DFT results

Crystal  Symmetry  System  Method  Remark  E_vac − E_CBM [eV]
monoclinic HfSn3S5Se3  #6  sheet, 1-layer slab  HSE06+D3  -  5.48
trigonal Rb2LiCrBr6  #164  (10-10) face, thickness t = 6.3 Å  PBEsol+SOC  -  3.79
rhombohedral Mo4Se7S  #160  sheet, 1-layer slab  mBEEF  doubtful  4.01
orthorhombic perovskite yttrium indate  -  (1 0 0) face, thickness t = 5.8 Å  HISS  -  3.04